When Ag1 Au3 Br3 I1 in Cm is calculated with hybrid DFT (HSE06), the average electron effective mass is 0.69 m0.